First-principles data

formula; symmetry; case; functional; remark; result
Co5 Ga2 Mn1; P4/mmm; -; r2SCAN meta-GGA; 60% if the elements aren't told apart; Wulff area fraction of the main facet family 42 %
Mg2 N3 P1; Cmc21; C_P center; r2SCAN, against HSE06's band edges; -; "defect acceptor level above the valence band edge 1.48 eV; deepest defect level measured from the nearest band edge 1.48 eV"
ordered In0.25Ga0.75Sb(1 0 0) surface; P-43m; -; r2SCAN+rVV10; -; surface energy σ 0.77 J/m²
In1 Pm2 Te1; Cmcm; Va_In^0 center; r2SCAN+rVV10; 4f moments left out; change in total cell magnetization due to one vacancy 0.00 Bohr magnetons
Au1 Re1 Ta6(2 2 1) surface; Pm-3; -; r2SCAN+rVV10; -; surface energy σ 3.30 J/m²
N2 Zr3; R-3c; -; r2SCAN meta-GGA; -; "elongation of the equilibrium morphology 1.13; flatness of the Wulff construction 1; mean surface energy of the equilibrium morphology 2.023 J/m²; ΔEf (5 nm particle) -1.346 eV per atom; sphericity of the equilibrium crystal shape 0.94"
CdBeTe2; I-42d; (102) surface; the study of adsorption in HSE06+D4 (starting from r2SCAN's structures); -; hydrogen adsorption energy E_ads at the HSE06-D4 level 1.39 eV
B2 Ni1 O6 Zr1; R-3; -; r2SCAN+U, with HSE06's ε∞; -; static dielectric constant ε0 12.2